We ran r²SCAN+rVV10 on half-Heusler LaPtBi(100) and found that its surface energy is 1.04 J/m². As measured, IrP2 (P21/c) has an optical gap of 1.1 eV (300 K, direct). When IrP2 in P21/c is calculated with HSE06 hybrid DFT, the calculated band gap is 1.20 eV.